Computed values

DFT (LDA) run on SrCaAg2O4 (space group P-1) (remark: doubtful: it includes the strain energy of another functional's geometry) finished: energy of mixing from SrAgO2 and CaAgO2 in the C2/m structure = 4.136 meV/atom